{"compound": "indium gallium aluminum nitride InGaAl2N4", "space_group": "P-42m", "system": "+0.5% equibiaxial strain in (001)", "method": "GGA-PBEsol", "volume per atom [A^3/atom]": 11.9}